MgNiCr4O8 in F-43m was studied in PBE (remark: doubtful), where its electronic DOS in a window of about ±0.4 eV centered on the Fermi energy equals 0.324 states/eV per atom, its spin polarisation in the vicinity of the Fermi level equals 99.17 % and its highest spin magnetic moment among all atomic sites equals 2.775 Bohr magnetons.
Within PBE, ScGaN2 in R-3m (+1% biaxial strain in the (10-10) plane, other dimensions held) is found to have a total energy per atom referenced to zero strain of 2.995 meV atom⁻¹ and an average of the two in-plane principal stresses (tension taken as positive) of 4.668 GPa.